LAK run on BaSc2Te4O12 in #2 finished: cell volume per atom = 17.4 Å³/atom
DFT (r2SCAN) run on V2Mn3CoPb2 in R3m finished: cell volume per atom = 13.8 Å³/atom
SevenNet-0 (machine-learned potential) run on Ni9ZnAs2 in #123 (remark: without LO-TO splitting) finished: maximum zone-center phonon frequency (no LO-TO splitting) = 231 cm-1
WC run on Hg3ZnSe2Te2 in #25 finished: theoretical band gap = 0.00 eV
DFT (r2SCAN) run on MgTiN2 in #166 finished: a-axis lattice constant = 3.010 Å, unit-cell parameter c = 14.94 Å, mass density = 4.257 g cm⁻³, avg. NN distance r_NN = 2.110 Å
hybrid DFT (HSE06) run on Ga5SeS4 in #71 finished: cell volume per atom = 18.4 Å³/atom
HSE12s run on LiBi2NbO6 in #146, ordered R3 structure with 67% unlike-atom pairs (remark: doubtful: it includes the strain energy of another functional's geometry) finished: E − E(R3 order, 71% unlike pairs) = 65.15 meV/atom
DFT-LDA run on C4H10F4SiS2 in #14 finished: theoretical band gap = 5.17 eV
DFT (PBEsol) run on Tl2SiS3 in C2/m finished: cell volume per atom = 25.5 Å³/atom
DFT (r2SCAN) run on Ti5Ir3 in #229 finished: bulk modulus B_0 = 210 GPa
DFT (PBEsol) run on YFe2C2 in #139, in the LaFe2C2 lattice finished: avg. NN distance r_NN = 2.131 Å, average of the 22 shortest interatomic distances from the Y site = 3.128 Å
PET-OMat-S (machine-learned potential) run on UCo4Ga in #216 finished: ΔE_f = -0.20 eV/atom
MACE-MPA-0 (machine-learned potential) run on PbZnTe2 in #123 (remark: without LO-TO splitting) finished: maximum zone-center phonon frequency (no LO-TO splitting) = 107 cm-1
hybrid DFT (HSE06) run on K2NaGeOF5 in I4mm, +2.25% biaxial strain in the (110) plane finished: ε_⊥ (normal to the (110) plane) = -1.168 %
rev-vdW-DF2 run on NbPt2Se4Te2 in #8, -1% uniaxial strain parallel to [010] finished: cell volume per atom = 23.2 Å³/atom
rSCAN run on RhSb3Se3S5 in #8 (remark: doubtful: it includes the strain energy of another functional's geometry) finished: ΔE_f = -0.28 eV/atom